Calculated properties

At the DD-r2SCANH level, hexagonal SrBaNH [P6_3mc, No. 186] shows a calculated smallest direct gap of 2.866 eV and a median energy of the optical transitions of 5.593 eV.